When an O atom (bonded to 1 In and 2 Ga; 2.90 Å from the defect) at an O vacancy (charge 0; the missing O was bonded to 1 In and 2 Ga; nearest metals Ga at 1.8 Å, In at 1.8 Å, Ga at 2.6 Å, Ga at 3.3 Å and Ga at 3.3 Å) in a-In–Ga–Zn–O with cation ratio In:Ga:Zn = 1:4:1 is calculated with DFT (r2SCAN) (remark: not checked against measurements; a learned potential made the glass; with the core hole its sign may differ), the initial-state ΔBE(O 1s) vs. the O mean in the defect-free film is 0.24 eV and the initial-state ΔBE(O 1s) vs. the same atom without the defect is -0.07 eV.
We ran HSE06 ΔSCF on r2SCAN+rVV10 geometries on a Cl atom (in Cl2Ga; bonded to Ga) of the adsorbed product of the step O-H* + GaCl3 → O-GaCl2* + HCl on hydroxylated wurtzite ZnO(0001) surface with 5.6 OH per nm² in bridge sites (coverage 0.92 per nm²) (remark: its lab check passed, but had no case like this; the slab has an unscreened polarization field; the slab's own field lowers the top's lines by roughly 0.2 eV against the substrate's; the product may have lower forms) and found that its Cl 2p3/2 binding energy (referenced to the vacuum level of the adsorbate-free surface, calibrated to one measured line) is 202.49 eV.
We ran r2SCAN+rVV10 on the reaction Hf-N + H2 → Hf-H + H-N of one molecule with one Hf-N bond in Hf2Si2O5N2 with an amorphous structure (at one 2.05 Å bond picked for a low transition state, with the attacked Hf bonded to 4 O and 1 N, and the leaving N to 1 Si and 2 Hf at angles of 99° and 122° to the bond, at the transition state) (remark: a learned potential made the glass; the attacked bond doesn't fully break) and found that its imaginary vibrational frequency with the remaining glass atoms frozen is 900 cm-1, its interatomic distance from the attacked Hf center to the leaving-group N is 2.14 Å, its interatomic distance from the attacked Hf center to the attacking H of the reacting molecule is 1.95 Å, its distance between the molecule's attacking and transferred hydrogen atoms is 0.98 Å and its distance of the transferred hydrogen atom from the leaving nitrogen atom is 1.35 Å.
When the step Co(MeNC(Me)NMe)* → Co* + MeNC(Me)NMe* on the (0001) facet of Co (Me-amd: N,N'-dimethylacetamidinate) is calculated with harmonic transition-state theory on rev-vdW-DF2 (remark: this method missed its lab check on barriers; the saddle has no imaginary mode on a rigid slab), the log10 of the forward rate constant in s⁻¹ at 200 °C is 10.8, the log10 of the forward rate constant in s⁻¹ at 300 °C is 11.1, the log10 of the forward rate constant in s⁻¹ at 400 °C is 11.4 and the log10 k_b (s⁻¹ per site, unit coverages) at 300 °C is 10.6.
We ran LAK on r2SCAN geometries on an In atom (bonded to 6 O at 2.10 to 2.25 Å) in a-In–Ga–Zn–O with cation ratio In:Ga:Zn = 4:1:1 (defect-free, quenched sample 6) (remark: such values missed their lab check, which had only other elements; a learned potential made the glass) and found that its QCC C_Q for In-115 is 102 MHz.
When a self-supporting film (orientation (101), thickness 1.17 nm) of ditantalum silicide (#140) (18 atomic layers, both faces Ta-terminated and cut 0.34 Å above the next Si layer) is calculated with PBEsol + non-self-consistent spin-orbit coupling on rescaled r2SCAN geometries, the Fermi-level DOS per atom is 0.672 states/(eV atom).
When a defect pair of a sulfur dopant on an oxygen site and a carbon dopant on an oxygen site in α-quartz silica (charge +1, spin 1/2, about C1 symmetry, nucleus: S with 1 C at 1.76 Å and 2 Si at 2.18 to 2.27 Å, part of the defect, 1.76 Å from the atom with the most spin) is calculated with hybrid DFT (HSE06) (remark: the isotropic part lacks core polarization), the ³³S A-tensor eigenvalue with the smallest absolute value is 17.5 MHz, the ³³S principal hyperfine coupling constant of intermediate magnitude is 22.2 MHz and the largest-magnitude principal value of the ³³S hyperfine tensor is 47.4 MHz.
We ran PBEsol on HSE06 geometries on interstitial H (charge +1; 1.3 Å into the amorphous SiO2 from the interface; nearest its centre are H at 0.0 Å, O at 1.0 Å and O at 1.6 Å) in a stack of SiO2 on 4H-SiC(1-100) (remark: atoms' shifts narrowly missed their lab check; one small model of the interface) and found that its initial-state Si 2p binding energy shift due to the defect, for a single atom 2.7 Å from the defect centre is 0.78 eV, its mean defect-induced chemical shift of the silicon 2p binding energy (initial state, 2 atoms at 3.0 Å from the defect centre) is 0.68 eV, its mean defect-induced chemical shift of the carbon 1s binding energy (initial state, 2 atoms at 3.1 Å from the defect centre) is 0.57 eV, its defect-induced initial-state O 1s binding-energy shift averaged over 2 atoms 3.1 Å from the defect center (lower-valued of 2 site types at that distance) is 0.62 eV, its defect-induced chemical shift of the oxygen 1s binding energy (initial state, one atom, higher-valued of 2 environments at 3.1 Å from the defect centre) is 0.93 eV and its initial-state O 1s binding energy shift due to the defect, for a single atom 3.5 Å from the defect centre is 0.51 eV.
When an ordered monolayer of the alkyne C14H26 (R-C≡CH → RCC* + ½ H2, R = dodecyl) on pristine Rh(111) (5.36 molecules per nm², 1 per cell) is calculated with r2SCAN+rVV10 on rev-vdW-DF2 geometries (remark: not checked against measurements), the per-molecule reaction energy ΔE_r (from the uncoated surface and gaseous reactant, ΔE_r < 0 favorable) is -3.02 eV and the bare-substrate work function is 5.25 eV.
When the reaction CH3OH* → CH2OH* + H* on Si-terminated HfSi(210) (axes b < c < a) is calculated with rev-vdW-DF2 (remark: not checked against measurements), the energy change of the surface reaction, each species adsorbed on its own is 0.71 eV.
We ran RPBE on r2SCAN geometries on Sb impurity in cobalt disilicide (#225) (rich limits set by the pure elements or spontaneous vacancies, ignoring other compounds) (remark: not checked against measurements; a lower, disordered structure isn't counted; this route is in doubt) and found that its equilibrium activation energy for diffusion by the interstitial mechanism, relative to its most stable site (Co-rich limit) is 4.61 eV and its equilibrium activation energy for diffusion by the interstitial mechanism, relative to its most stable site (Si-rich limit) is 3.99 eV.
We ran DFT (r2SCAN) on a defect pair of hydrogen in an interstitial position and a carbon dopant on an oxygen site in monoclinic gallium oxide (on the O site with 3 Ga neighbours at a mean 1.91 Å, net spin 1 μB at charge 0 and 0 μB at charge -1) (remark: one charge is never the lowest (negative U); the host also self-traps holes; such energies were too low in their lab check) and found that its vertical emission energy for radiative capture of a hole by the defect in charge state -1 is 0.74 eV and its vertical photoionization energy for hole emission from charge state 0 is 2.76 eV.